DFT results

## BaSrPt2Al3 (Cm)
DFT (LDA) results
remark: doubtful: it includes the strain energy of another functional's geometry
energy of mixing from Sr2Pt2Al3 and Ba2Pt2Al3 in the C2/m structure: 12.67 meV/atom